Calculated properties

* Ni3SnPbS2 (R-3m), +3% biaxial strain in the (0001) plane, other dimensions held: PET-MAD-S 1.6 (machine-learned potential) strain energy 13.13 meV per atom, mean in-plane stress σ∥ (positive = tensile) 3.713 GPa
* 2H-Se₂W, -3.6% uniaxial strain along [0001], other dimensions held: PBE+D3(BJ) strain energy 7.102 meV per atom, uniaxial stress σ (positive in tension) -3.441 GPa
* FeNiPdPt (Cmmm, No. 65), +1.5% biaxial strain in the (001) plane: EAM (force field) strain energy 4.699 meV per atom, mean in-plane stress σ∥ (positive = tensile) 3.915 GPa
* ordered Mg₀.₅Zn₀.₂₅Cd₀.₂₅O (P4̄m2, No. 115), +2% uniaxial strain along [110]: RPBE strain energy 0.975 meV per atom, uniaxial stress σ (positive in tension) 1.188 GPa